{"compound": "tantalum molybdenum tungsten carbide Ta3MoWC5", "space_group": "Imm2, orthorhombic", "method": "revPBE", "remark": "doubtful: the cell and its end members may not have kept one structure", "ΔE_mix vs. Immm Ta3Mo2C5 and Immm Ta3W2C5 [meV per atom]": -1.379}